Simulation summary

K₃BiO₃ [P2₁3] / MACE-MPA-0 (machine-learned potential) / ΔE_f -1.50 eV/atom
TaSiC2 [P3m1] / PET-MAD-S 1.6 (machine-learned potential) / ΔE_f -0.05 eV/atom